DFT results

Task: estimate the rVV10 result for a neutral Ge vacancy (site 4 of 4) in SnGe4SeTe4 (Cm) (30-atom cell, from the pure elements).
Answer: formation energy 0.94 eV